Simulation summary

## Pb₄CGe₃ [Amm2]
PET-OMat-S (machine-learned potential) results
formation energy: 0.63 eV/atom

## PbGeBiAs [R3m]
DFT-LDA results
formation energy: 0.07 eV/atom

## C₃Si₅ [P3m1]
r2SCAN+rVV10 results
remark: doubtful: it includes the strain energy of another functional's geometry
formation energy: 0.23 eV/atom

## CoNi₂Fe₃ [P3m1]
DFT (PBEsol) results
formation energy: 0.02 eV/atom

## HfSiO₄ [C2/c]
MACE-MPA-0+D3(BJ) (machine-learned potential) results
formation energy: -3.14 eV/atom
measured: HfSiO4 (hafnon (zircon structure), I41/amd): formation enthalpy = -2050.6 kJ/mol (298 K, drop solution calorimetry)

## SiIn [P6₃mc]
DFT (r2SCAN) results
remark: doubtful: it includes the strain energy of another functional's geometry
formation energy: 0.45 eV/atom

## GaP [P6̄m2]
DFT-LDA results
formation energy: 0.07 eV/atom
measured: GaP (F-43m): formation enthalpy = -103.8 kJ/mol (from red phosphorus)

## TiYAl₂O₆ [P4/mmm]
r2SCAN+rVV10 results
remark: doubtful: it includes the strain energy of another functional's geometry
formation energy: -3.15 eV/atom

## Cr₁₃In₆Ga₇ [R3̄m]
DFT (PBE) results
formation energy: 0.15 eV/atom

## LaNiLi [P-62m]
DFT (PBEsol) results
remark: doubtful: it includes the strain energy of another functional's geometry
formation energy: -0.10 eV/atom

## RbKO [P4/nmm]
PBEsol+D3(BJ) results
remark: doubtful: it includes the strain energy of another functional's geometry
formation energy: -1.06 eV/atom

## V₂O₅ [P1̄]
DFT (PBEsol) results
formation energy: -2.22 eV/atom
measured: V2O5 (Pmmn): formation enthalpy = -1551.3 kJ/mol (298 K)

## anti-Ruddlesden-Popper Ca₄Sb₂O
DFT (PBE) results
formation energy: -1.63 eV/atom

## GeCr₂SiSe₆ [R3]
DFT-LDA results
formation energy: -0.39 eV/atom

## Cd₃CSe [Pmmm]
DFT (PBE) results
formation energy: 0.45 eV/atom

## Au₃In₂Sn [C2/m]
DFT (PBEsol) results
formation energy: -0.10 eV/atom

## CsNbO₃ [P4mm]
DFT (r2SCAN) results
remark: doubtful: it includes the strain energy of another functional's geometry
formation energy: -2.73 eV/atom

## PtNi3Si4 [Pm]
SevenNet-0 (machine-learned potential) results
formation energy: -0.55 eV/atom

## KCuCl₂ [P4/mmm]
SevenNet-l3i5 (machine-learned potential) results
formation energy: -0.91 eV/atom

## Pb₂Hg₃S₄Se [Imm2]
DFT (PBE) results
formation energy: -0.36 eV/atom

## Co₃NiAl₂ [Amm2]
DFT (PBEsol) results
formation energy: -0.33 eV/atom

## C3Si [R3m]
DFT (r2SCAN) results
formation energy: 0.39 eV/atom

## Pb₂ZrTiO₆ [P4/mmm]
DFT-LDA results
remark: doubtful: it includes the strain energy of another functional's geometry
formation energy: -2.71 eV/atom

## YAuCu₄ [F4̄3m]
DFT (PBEsol) results
remark: doubtful: it includes the strain energy of another functional's geometry
formation energy: -0.35 eV/atom

## PtTe2 [P-3m1]
PBE+D3(BJ) results
formation energy: -0.40 eV/atom
measured: formation enthalpy = -14 kcal/mol, or -0.202 eV/atom (298 K)

## HfWCTi [R3m]
MACE-MPA-0 (machine-learned potential) results
formation energy: -0.28 eV/atom

## PdO2 [I41/amd]
DFT (PBEsol) results
remark: doubtful: it includes the strain energy of another functional's geometry
formation energy: -0.20 eV/atom

## Zr3HfO8 [Amm2]
DFT (PBEsol) results
formation energy: -3.57 eV/atom

## V₆AsN₂ [P312]
DFT (r2SCAN) results
remark: doubtful: it includes the strain energy of another functional's geometry
formation energy: -0.58 eV/atom

## InIO₃ [P6₃]
RPBE results
remark: doubtful: it includes the strain energy of another functional's geometry
formation energy: -0.10 eV/atom

## K2TiWO6 [P4/mmm]
DFT (PBE) results
remark: doubtful: it includes the strain energy of another functional's geometry
formation energy: -2.39 eV/atom

## rock salt YS
DFT-LDA results
formation energy: -2.30 eV/atom